{"formula": "ScLa", "sg": "P4/nmm", "xc": "DFT-PBEsol", "density [g/cm³]": 5.333, "mean distance to the nearest neighbour [Å]": 3.314, "lattice constant a [Å]": 3.525, "lattice constant c [Å]": 9.215, "mean distance from the Sc site to its 12 nearest neighbours [Å]": 3.384}
{"formula": "Cd2Sn2S3Te", "sg": "Amm2, No. 38", "xc": "rVV10", "density [g/cm³]": 5.553, "mean distance to the nearest neighbour [Å]": 2.746, "lattice constant a [Å]": 8.588, "lattice constant b [Å]": 4.053, "lattice constant c [Å]": 11.79, "mean distance from the Cd site to its 5 nearest neighbours [Å]": 2.934}